| Formula | Symmetry | Case | experiment | Functional | Remark | Result |
|---|---|---|---|---|---|---|
| Cu2Sb-type MnAlGe | P4/nmm | -2% biaxial strain in the (110) plane | unstrained MnAlGe (Cu2Sb type, P4/nmm): saturation moment per atom 0.567 μB | HSE12 | - | total magnetic moment per atom 1.24 μB per atom |
| Ni8Sn | No. 139 | +3% (001) biaxial strain | - | HSE03 | doubtful: the cell isn't fully relaxed | computed E_gap 0.00 eV |
| TaMn4Pt | No. 216 | - | - | HSE06 | - | computed E_gap 0.00 eV |
| NaSrInF6 | No. 149 | under an applied pressure of 5 GPa | - | PBEsol | - | computed E_gap 5.72 eV |
| Hf2Nb2CN2 | No. 44 | - | - | HSE06 | without LO-TO splitting | top zone-centre optical mode 645 1/cm |
| Sr2CaSe3 | No. 164 | - | - | WC | - | CBM effective mass 0.39 m0 |
| Heusler ZrRu2Sn | - | +1% (001) biaxial strain | - | MS-PBEl | - | volume per atom 16.8 A^3/atom |
| Sc4TiO8 | No. 12 | - | - | HSE06 | - | computed E_gap 4.42 eV |